DFT results

TaSiC2 (#156) was studied in PBEsol, where its C13 equals 118.1 GPa, its C33 equals 393.2 GPa, its C44 equals 68.41 GPa, its directionally averaged bare plasma frequency equals 3.858 eV, its unscreened plasma energy in the basal plane equals 3.753 eV and its Drude plasma energy ħω_p along the c axis equals 4.060 eV.
Within PBE, CdPb2S3 (#164) is found to have a C13 of 43.89 GPa, a C33 of 87.64 GPa, a C44 of 26.15 GPa, a Poisson's ratio (Hill) of 0.331, a polycrystalline P-wave velocity of 3.571 km/s and a shear sound speed (polycrystalline) of 1.795 km/s.